formula	case	functional	remark	formation energy relative to 0.75 perovskite SrTiO₃ + 0.25 perovskite SrSnO₃ [meV per formula unit]
perovskite SrTiO3 with 2 Sn for Ti in 8 formula units	one quasi-random cell, stress-free	HSE06 on r2SCAN+rVV10 geometries	not checked against measurements	33.2
a (111) superlattice of perovskite SrTiO3 and SrSnO3	3 and 1 cation planes in turn, stress-free	r2SCAN+rVV10	not checked against measurements	34.6